DFT results

formula & symmetry & system & method & γ_surf [J/m2] \\
\hline
RuNiSi2 & Pmn21 & (010) slab, 10.9 Å film & MACE-MPA-0 (machine-learned potential) & 2.4 \\